| Formula | Symmetry | Theory | Formation energy [eV per atom] | expt. |
|---|---|---|---|---|
| Ni2CoAl | I4/mmm | r²SCAN | -0.31 | - |
| K2B4O5(OH)4·H2O | P-1 | r²SCAN | -1.96 | - |
| C18H10FeN4 | P-1 | r2SCAN+rVV10 | 0.22 | - |
| TiPt12In3 | P4/mmm | r²SCAN | -0.58 | - |
| AgGa2Al3 | C2/m | r²SCAN | 0.06 | - |
| AgRhF5 | C2/c | r²SCAN | -1.59 | - |
| EuI3 | Cmcm | r2SCAN+rVV10 | -1.41 | - |
| Ba9Pb3N2 | P-3m1 | r²SCAN | -0.74 | - |
| Au2BiSb | Pmmn | r2SCAN+rVV10 | 0.00 | - |
| KTiI3 | P1 | r2SCAN+U+rVV10 | -1.26 | - |
| SrBi2PtO6 | R3 | r²SCAN | -1.40 | - |
| TlSrCdBr5 | C2/c | r2SCAN+rVV10 | -1.47 | - |
| Fe2Ni3 | R-3m | r²SCAN | -0.01 | - |
| Sc3InCN | P-3m1 | r²SCAN | -1.10 | - |
| Fe5As | Cmmm | r²SCAN | -0.01 | - |
| Cu3Au3Zn8 | P-1 | r²SCAN | -0.07 | - |
| Ba4Sb2O | I4mm | r2SCAN+rVV10 | -1.81 | - |
| HfNbN2 | Pbcm | r²SCAN | -1.57 | - |
| SrAu2Sn2 | I4/mmm | r²SCAN | -0.55 | - |
| NiCu14Si | Amm2 | r²SCAN | -0.03 | - |
| FeB-type ZrSi | - | r²SCAN | -0.98 | formation enthalpy -37 kcal/mol (FeB type, 298 K) |
| Sr2RuTaO6 | Fm-3m | r²SCAN | -2.75 | - |
| CaPu2B10O19 | C2 | r²SCAN | -2.85 | - |
| Sr5Sn2Sb6 | Pbam | r2SCAN+rVV10 | -0.93 | - |